First-principles data

SrRh2As2 in I4/mmm, +2.4% uniaxial strain along [001] by r²SCAN → wavenumber of the lowest-lying optical phonon at the Brillouin zone centre (negative if imaginary) 90.00 cm⁻¹
RuCu3Al4 in P4/mmm by PBEsol → wavenumber of the lowest-lying optical phonon at the Brillouin zone centre (negative if imaginary) 98.64 cm⁻¹
Ti2CuB2 in Cmmm by TPSS → electronic density of states near the Fermi level (within about 0.2 eV) 0.412 states/eV per atom
TiIr2Ga in Fm-3m by MS-B86bl → E_f -0.71 eV atom⁻¹
Ta4Ti3 in P6/mmm by PBEsol+DMFT → largest paramagnetic-state d-shell local moment at long times 0.227 μ_B, maximum instantaneous local moment of a d shell 1.633 μ_B, quasi-particle mass in units of the bare band mass 1.107
AgSb2 in P-3m1, on the lattice of CdSb2 by OFR2 → electronic density of states near the Fermi level (within about 0.2 eV) 0.448 states/eV per atom, average vF 8.113 10⁵ m/s
NaIn2GaI4 in P2/m, +1.5% uniaxial strain along [001], other dimensions held by TM → E_strained − E_unstrained 0.761 meV/atom, longitudinal stress in uniaxial tension (+) or compression (−) 0.451 GPa
MoCo2 in Fd-3m by SevenNet-0 (machine-learned potential) → longitudinal sound velocity vl (polycrystalline) 6.021 km/s, shear sound speed (polycrystalline) 2.567 km/s, elastic Debye temperature θD 374.9 K